DFT-PBE predicts that Ni₂ZnSn₆ (No. 127) has a net spin moment of 0.0 μB per atom.